DFT results

Crystal & Space group & Case & Method & Remark & Mean electron mass [m_e] & expt. \\
\hline
rhombohedral AlGaMgO$_{4}$ & #160 & - & vdW-DF-C09 & - & 0.30 & - \\
monoclinic GeHf$_{2}$N$_{4}$ & #6 & - & GGA-PBE & - & 0.41 & - \\
SiO2 & C2/c & - & GGA-PBEsol & - & 0.53 & SiO2 (amorphous): electron mass = 0.5 m_e (film, tunnelling effective mass, thermally grown thin oxide, Fowler-Nordheim tunnelling) \\
monoclinic Ba$_{2}$O$_{9}$SrTi$_{3}$ & #6 & - & WC & - & 0.66 & - \\
monoclinic CrNaSe$_{2}$ & #12 & - & r²SCAN & not the ground state; doubtful & 0.54 & - \\
monoclinic Cu$_{2}$O$_{2}$Pb & #15 & [001]–[010] shear strain: +2.25% & r²SCAN & - & 0.41 & - \\
trigonal MoSSe$_{3}$W & #156 & - & TASK & - & 0.66 & - \\
monoclinic Ge$_{5}$Si$_{11}$ & #6 & - & r²SCAN & - & 0.27 & - \\